Calculated properties

Q: What does r²SCAN give for neutral C on the Si site (site 2 of 4) in CSi₄ (C2/m) (in the silicon-rich limit, using a cell of 30 atoms)?
A: The defect formation energy is -1.18 eV.

Task: estimate the PBE+D3(BJ) result for a two-dimensional crystal of bulk Janus 3R-MoSSe (thickness of 2 layers) (remark: doubtful).
Answer: ionization energy 5.78 eV

Task: estimate the r²SCAN result for ordered Cs₀.₅Rb₀.₅Au (P4/mmm).
Answer: energy of mixing from CsAu and RbAu in the Pm-3m structure 7.809 meV/atom

Q: What does PET-OMat-S (machine-learned potential) give for the (100) face of CoNiSi₂ (Pmn2₁) (thickness t = 6.3 Å)?
A: The surface energy is 1.90 J/m2.

Q: What does PBE give for CdCaPCl (P6̄m2)?
A: The hole mass (harmonic mean over directions) is 0.083 m_e.

Q: What does SCAN give for the (100) face of D022-TiGa₃ (thickness t = 7.6 Å) (remark: doubtful: it includes the strain energy of another functional's geometry)?
A: The surface energy is 1.74 J/m2.

Q: What does HSE06 give for a two-dimensional crystal of InSbTe₂Se (remark: doubtful: it includes the strain energy of another functional's geometry)?
A: The energy of mixing from InSbSe3 and InSbTe3 as such sheets is 7.106 meV/atom.

Task: estimate the revPBE result for the (110) face of Cu (thickness t = 3.8 Å) (remark: doubtful: it includes the strain energy of another functional's geometry).
Answer: surface energy 1.36 J/m2
As measured, Cu (Fm-3m) has a mean surface energy of 1.73 J/m² (at high temperature, in vacuum or inert gas, zero creep).

Q: What does r2SCAN+rVV10 give for Sb substituting for W in TaWS4 (P-6m2) (1 in 4)?
A: The density of states within about 0.4 eV of the Fermi level is 0.421 states/eV per atom.

Task: estimate the PBE result for neutral As on the In site in ordered In₀.₂₅Ga₀.₇₅As (P4̄3m) (32-atom host supercell).
Answer: computed gap between filled and empty levels 0.000 eV

Task: estimate the PBE result for the (001) surface of Nb2W5 (C2/m) (10.5 Å film).
Answer: density of states within about 0.2 eV of the Fermi level 0.835 states/eV per atom

Q: What does PET-OMAD-S+D3(BJ) (machine-learned potential) give for a sheet of Cu2WS4 (P-42m) (1 layer)?
A: The energy of formation is -0.31 eV/atom.

Task: estimate the PBEsol result for the (112̄0) face of VBGe₂ (P3m1) (thickness t = 7.2 Å).
Answer: surface energy 0.32 J/m2

Task: estimate the HSE06@PBE result for a neutral O vacancy in ilmenite-type LiNbO3 (R-3) (40-atom cell).
Answer: computed widest gap near the Fermi level 3.767 eV and computed gap between filled and empty levels 1.901 eV
As measured, undoped LiNbO3 (ferroelectric, R3c) has an optical gap of 3.78 eV (direct, optical absorption).

Task: estimate the PBEsol result for the neutral Sb vacancy in AlSb (32-atom host supercell).
Answer: mean outward shift of the defect site's first shell of neighbours -0.369 Å and largest shift of a host atom 0.369 Å

Task: estimate the PBE0@PBE result for the (010) face of ZrO₂ (Pnma) (thickness t = 5.1 Å).
Answer: ionization energy 7.31 eV

Task: estimate the TPSS result for the (110) surface of InN (F-43m) (5.4 Å film).
Answer: computed band gap 0.66 eV
In experiments on bulk InN (zincblende, F-43m), the band gap is 0.61 eV (direct).

Q: What does PET-OMat-S (machine-learned potential) give for the neutral N vacancy (next to 1 Al and 5 Sc) in ordered Sc₀.₈Al₀.₂N (C2/m) (30-atom cell, μi = μi(pure element))?
A: The defect formation energy is 3.48 eV.

Q: What does LDA give for the (010) face of Cs₃OCl (Pnma) (thickness t = 4.5 Å)?
A: The ionization energy is 1.95 eV.

Task: estimate the vdW-DF2 result for TiSSe (P6₃mc).
Answer: density of states within about 0.2 eV of the Fermi level 0.241 states/eV per atom

Q: What does HSE06@PBE give for the (001) face of open-framework Si (Si24) (H-passivated thin film, t = 19.1 Å)?
A: The computed band gap is 1.10 eV.
Measurements on bulk Si (Si24, Cmcm) find a band gap of 1.35 eV (quasi-direct).

Task: estimate the PBE result for the (112̄0) face of LaNiSnH₂ (P6₃/mmc) (thickness t = 4.4 Å).
Answer: computed band gap 0.00 eV

Q: What does optB86b-vdW give for Li4SiGeO6 (Cm)?
A: The computed band gap is 4.28 eV.

Task: estimate the PET-OMat-S (machine-learned potential) result for a neutral lattice vacancy in Au (27-atom cell, μi = μi(pure element)).
Answer: defect formation energy 0.24 eV
Experiment gives Au (fcc, Fm-3m) a vacancy formation energy of 0.94 eV (dilatometry and X-ray lattice expansion).